Q: What does TASK give for monoclinic Bi2SrO4 (space group C2/m, no. 12)?
A: The computed VBM–CBM gap is 3.2 eV.

Task: estimate the TM result for tetragonal Hf2TiCN2 (space group I4mm, no. 107).
Answer: computed VBM–CBM gap 0.0 eV

Q: What does DFT-LDA give for tetragonal Mg2LaSi2 (space group I4/mmm, no. 139)?
A: The computed VBM–CBM gap is 0.0 eV.

Task: estimate the HSE12s+SOC result for orthorhombic Hg4CdS2Se3 (space group Imm2, no. 44).
Answer: computed VBM–CBM gap 0.3 eV

Task: estimate the HLE17 result for trigonal MgCa2Se3 (space group P-3m1, no. 164).
Answer: computed VBM–CBM gap 3.0 eV

Task: estimate the DFT-LDA result for monoclinic YKSe2 (space group C2/m, no. 12).
Answer: computed VBM–CBM gap 1.7 eV

Task: estimate the DFT-LDA result for LiCd2GaS4 (space group I-42m) (+1.5% biaxial strain in the (001) plane).
Answer: computed VBM–CBM gap 1.9 eV

Task: estimate the GAM result for Y2FeZnC (space group P4/mmm).
Answer: computed VBM–CBM gap 0.0 eV